First-principles data

SiH3Cl on hydroxylated monoclinic HfO2(-111) with 2.3 terminal and 2.3 bridging OH per nm², coverage 0.76 per nm², intact by RPBE-D3//r²SCAN+rVV10 (remark: not checked against measurements; partly dissociated, with a bond stretched by over 18%; at best metastable, as a reacted form is lower in r2SCAN+rVV10) → adsorption energy (negative if bound) -0.97 eV
atomic Cl adsorbed on α-cristobalite SiO2(101) with 2.4 OSiMe3 and 2.4 OH per nm², coverage 0.61 per nm² by ωB97M-V//r²SCAN+rVV10 (remark: not checked against measurements; one of several forms of this termination; at best metastable, as a reacted form is lower in r2SCAN+rVV10) → adsorption energy (negative if bound) -0.15 eV, adsorption energy relative to ½ Cl2 1.10 eV
SiMe3Cl adsorbed on Si(111), with one Cl on each top Si atom, coverage 0.87 per nm², intact by HSE06-D3//r²SCAN+rVV10 (remark: not checked against measurements) → adsorption energy (negative if bound) -0.37 eV
atomic N adsorbed on bare α-Al2O3(0001), coverage 0.73 per nm² by r²SCAN+rVV10 (remark: not checked against measurements) → adsorption energy (negative if bound) -0.99 eV, adsorption energy relative to ½ N2 3.80 eV
SiH2I2 adsorbed on bare TiN(100), coverage 0.86 per nm², intact by r²SCAN+rVV10 (remark: this method missed its lab check; partly dissociated, with a bond stretched by over 18%) → adsorption energy (negative if bound) -2.58 eV
MoOCl4(ads) on H-precovered Mo(110) with an H areal density of 10.7 × 10^14 cm⁻², 1.12 nm² cell by r²SCAN+rVV10//rev-vdW-DF2 (remark: the same calculation in rev-vdW-DF2 missed its lab check on clean surfaces; an adsorbed state may be short-lived; it may split as it lands) → adsorption energy E_ads (negative = bound) -4.96 eV, ΔE_ads relative to the clean surface (positive = weaker adsorption) 1.84 eV